DFT results

crystal, space group, theory, result
Hf4GeC2Bi, "P-6m2, No. 187", DFT-r2SCAN, DOS at the Fermi level (SOC included) 0.42 per eV per atom
BiPtTeO6, "P-31c, No. 163", DFT-r2SCAN, DOS at the Fermi level (SOC included) 0.28 per eV per atom
Ag2Au6Sb, "Cmmm, No. 65", DFT-r2SCAN, DOS at the Fermi level (SOC included) 0.32 per eV per atom
K3Cu8Te2S4, "C2/m, No. 12", DFT-r2SCAN, DOS at the Fermi level (SOC included) 0.27 per eV per atom
NiCuSn2, "P21/m, No. 11", DFT-r2SCAN, DOS at the Fermi level (SOC included) 0.35 per eV per atom
Ti6TaPt5, P2/m, DFT-r2SCAN, DOS at the Fermi level (SOC included) 0.66 per eV per atom; E_coh (SOC) 5.89 eV per atom
Y8Sn5Bi, "I-4, No. 82", DFT-r2SCAN, DOS at the Fermi level (SOC included) 0.67 per eV per atom
Sn3Te2S, "C2/c, No. 15", r2SCAN+rVV10, DOS at the Fermi level (SOC included) 0.003 per eV per atom